formula & space group & functional & result \\
\hline
Ca$_3$Mn$_2$Si$_3$O$_{12}$ & I4$_1$/a, No. 88 & r2SCAN+U & hole mass (in the ab plane) 31 m_e; hole mass (along c) 49 m_e \\
C$_{26}$H$_{28}$Cl$_2$N$_4$O$_2$RuS$_2$ & C2, No. 5 & r2SCAN+rVV10 & hole mass (at 11° from a) 7.0 m_e; hole mass (along b) 14 m_e; hole mass (at 11° from the normal to the ab plane) 41 m_e \\
Na$_5$InO$_4$ & Pmmn, No. 59 & r2SCAN meta-GGA & hole mass (along a) 4.7 m_e; hole mass (along b) 10 m_e; hole mass (along c) 21 m_e \\
Ba3P2Se8 & P-3m1 & r2SCAN+rVV10 & hole mass (in the ab plane) 0.40 m_e \\
MnCl3 & P-1 & r2SCAN+U+rVV10 & hole mass (at 21° from [1−11]) 6.2 m_e; hole mass (at 16° from c) 16 m_e; hole mass (at 10° from [110]) 20 m_e \\
Li2Pb9(P4O13)2(P2O7)2 & P-1 & r2SCAN meta-GGA & hole mass (at 8° from the normal to the bc plane) 10 m_e; hole mass (at 22° from [011]) 22 m_e; hole mass (at 17° from [01−1]) 24 m_e \\
K2ThBr6 & P21/c & r2SCAN+rVV10 & hole mass (at 11° from the normal to the ab plane) 3.0 m_e; hole mass (along b) 19 m_e; hole mass (at 11° from a) 32 m_e \\
Na$_3$Pu$_2$Cl$_8$ & C2/m, No. 12 & r2SCAN+rVV10 & hole mass (along b) 5.6 m_e; hole mass (at 24° from [101]) 35 m_e \\
Cs3FeO3 & P21/c & r2SCAN+U & hole mass (at 13° from the normal to the bc plane) 29 m_e \\
BaNiC2 & Amm2 & r2SCAN meta-GGA & hole mass (along c) 0.79 m_e; hole mass (along a) 3.4 m_e; hole mass (along b) 4.7 m_e \\
MnTiSb$_2$O$_8$ & Cmmm, No. 65 & r2SCAN+U & hole mass (along a) 6.2 m_e; hole mass (along c) 7.0 m_e; hole mass (along b) 49 m_e \\
FrCrF$_6$ & C2/m, No. 12 & r2SCAN+U & hole mass (along c) 8.2 m_e \\
C17H21BrO & P21 & r2SCAN+rVV10 & hole mass (along a) 1.5 m_e \\
Mg(VO)$_2$(PO$_4$)$_2$ & C2/m, No. 12 & r2SCAN+U & hole mass (along b) 18 m_e \\
NaLaTc$_2$O$_8$ & I-4, No. 82 & r2SCAN meta-GGA & hole mass (in the ab plane) 11 m_e; hole mass (along c) 49 m_e \\
ScV$_2$O$_6$ & Cm, No. 8 & r2SCAN+U & hole mass (along b) 4.6 m_e \\
C$_{11}$H$_8$FN$_3$O & Pc, No. 7 & r2SCAN+rVV10 & hole mass (along b) 1.7 m_e; hole mass (at 3° from c) 7.8 m_e \\
LaBiCu$_2$O$_2$Se$_2$ & P4mm, No. 99 & r2SCAN meta-GGA & hole mass (in the ab plane) 0.84 m_e; hole mass (along c) 14 m_e \\
Ba$_2$Mg$_2$As$_2$O & P6$_3$/mmc, No. 194 & r2SCAN+rVV10 & hole mass (in the ab plane) 1.2 m_e; hole mass (along c) 0.58 m_e \\
Nd4B4O11F2 & C2/c & r2SCAN meta-GGA & hole mass (at 2° from the normal to the bc plane) 2.7 m_e; hole mass (along b) 6.7 m_e; hole mass (at 2° from c) 19 m_e \\
BiSnO$_2$F & P2$_1$/m, No. 11 & r2SCAN meta-GGA & hole mass (at 2° from a) 0.79 m_e; hole mass (at 2° from the normal to the ab plane) 1.6 m_e; hole mass (along b) 3.5 m_e \\
BaSF$_6$ & C2, No. 5 & r2SCAN meta-GGA & hole mass (at 7° from [101]) 3.6 m_e; hole mass (at 17° from [10−1]) 5.9 m_e; hole mass (along b) 9.8 m_e \\
USn$_2$Se$_4$ & Pbam, No. 55 & r2SCAN+rVV10 & hole mass (along c) 0.73 m_e \\
LiBaLaBr$_6$ & P-31c, No. 163 & r2SCAN+rVV10 & hole mass (in the ab plane) 17 m_e; hole mass (along c) 2.3 m_e \\
AgFe2Cl8 & C2/m & r2SCAN+U+rVV10 & hole mass (along b) 2.9 m_e \\
ZnMn2GeO6 & R3 & r2SCAN+U & hole mass (in the ab plane) 1.7 m_e; hole mass (along c) 1.6 m_e \\
C$_{12}$H$_{19}$BO$_4$ & P-1, No. 2 & r2SCAN+rVV10 & hole mass (along a) 2.0 m_e; hole mass (at 7° from c) 26 m_e \\
AgIrCl6 & C2 & r2SCAN+rVV10 & hole mass (at 8° from the normal to the bc plane) 2.0 m_e; hole mass (along b) 6.0 m_e; hole mass (at 8° from c) 6.1 m_e \\
Mn3Si2Se6 & P-31c & r2SCAN meta-GGA & hole mass (in the ab plane) 1.2 m_e; hole mass (along c) 1.3 m_e \\
ZnRuTaO6 & P42nm & r2SCAN meta-GGA & hole mass (in the ab plane) 1.6 m_e; hole mass (along c) 20 m_e \\
BiMgAtO$_6$ & P312, No. 149 & r2SCAN meta-GGA & hole mass (in the ab plane) 0.62 m_e; hole mass (along c) 0.55 m_e \\
MgIn$_2$VO$_6$ & P1, No. 1 & r2SCAN+U & hole mass (at 23° from [1−11]) 3.0 m_e; hole mass (at 12° from [111]) 4.8 m_e; hole mass (at 15° from [10−1]) 14 m_e \\